Computed values

## GaN (10-10) face with all top gallium sites singly occupied by OH and all top nitrogen sites singly occupied by hydrogen, surface Ga atom (bonded to 4 N; 2.6 Å below the surface's top heavy atom; one of 6 alike)
r2SCAN+rVV10 results
shortest Ga–N bond length: 1.93 Å
longest Ga–N bond length: 1.94 Å